TiMnRuAl intermetallic (No. 216), up-up-down-down antiferromagnetic order / mBEEF / largest atomic spin magnetic moment: 3.013 μ_B
1T-PtTe2 / rev-vdW-DF2 / density of electronic states g(E) within roughly 0.2 eV on either side of the Fermi level: 0.432 states/eV per atom / mean Fermi speed: 5.668 10⁵ m/s
indium copper cobalt antimonide (In3Cu2Co2Sb3) (No. 156) / LDA (remark: doubtful: it includes the strain energy of another functional's geometry) / E_form: -0.01 eV atom⁻¹
Hf3VNi4 intermetallic (No. 123) / PBEsol / total magnetic moment per atom: 0.21 μB per atom